## BiBrO2Sn [P4/mmm]
r²SCAN+rVV10 results
magnetization M: 0.0 Bohr magnetons per atom